First-principles data

## Mn2CuGa intermetallic (No. 123)
DFT-r2SCAN results
volume: 13.7 Å³/atom

## Fe2Ir3B (P63/mmc)
DFT-r2SCAN results
modulus of rigidity (G): 134 GPa
elastic modulus: 343 GPa

## strontium titanium oxide Sr2TiO3 (No. 71)
DFT-r2SCAN results
bulk elastic modulus: 105 GPa

## Na2Cd12Se2S13 (P1)
r²SCAN+rVV10 results
mass density: 4.57 g cm⁻³
energy above the convex hull of competing phases: 31 meV per atom
atomisation energy per atom: 2.96 eV atom⁻¹

## AlSnTaO6 (Pnc2)
r²SCAN+rVV10 results
mass density: 7.34 g cm⁻³
energy above the convex hull of competing phases: 42 meV per atom
atomisation energy per atom: 6.41 eV atom⁻¹

## cesium arsenide Cs3As7 (No. 216)
DFT-HSE06 results
net magnetization: 0.00 μB/atom

## half-Heusler BiMgLi
DFT-HSE06 results
computed band gap: 0.72 eV
lab value: band gap = 0.4 eV (antifluorite type)

## tungsten carbide W9C (No. 1)
DFT-r2SCAN results
net magnetization: 0.00 μB/atom